{"compound": "Cu3PS4", "space_group": "No. 215", "method": "r²SCAN", "formation energy [eV per atom]": -0.33}
{"compound": "Hf8Cu16Si16H", "space_group": "No. 8", "system": "no spin", "method": "r²SCAN", "formation energy [eV per atom]": -0.35}
{"compound": "AgAlGe2O6", "space_group": "No. 15", "method": "r²SCAN", "formation energy [eV per atom]": -1.91}
{"compound": "ReGa4", "space_group": "No. 229", "system": "no spin", "method": "r²SCAN", "formation energy [eV per atom]": -0.14}
{"compound": "KSnCl3", "space_group": "No. 19", "method": "r²SCAN+rVV10", "formation energy [eV per atom]": -1.67}
{"compound": "perovskite BaZrS3", "space_group": "Pnma", "method": "r²SCAN+rVV10", "formation energy [eV per atom]": -2.17}
{"compound": "α-Mg3Bi2", "space_group": "No. 164", "method": "r²SCAN", "formation energy [eV per atom]": -0.32, "expt.": "formation enthalpy -155 kJ/mol (La2O3 type (D5_2), 298 K)"}
{"compound": "SrCu4As2", "space_group": "No. 166", "method": "r²SCAN", "formation energy [eV per atom]": -0.41}
{"compound": "Na3LuBr6", "space_group": "No. 14", "method": "r²SCAN+rVV10", "formation energy [eV per atom]": -1.90}
{"compound": "MgPdAuIn", "space_group": "No. 129", "method": "GGA-PBE", "formation energy [eV per atom]": -0.54}
{"compound": "GdPt2B2C", "space_group": "No. 139", "method": "r²SCAN", "formation energy [eV per atom]": -0.69}
{"compound": "spinel HgIn2S4", "method": "r²SCAN+rVV10", "formation energy [eV per atom]": -0.65}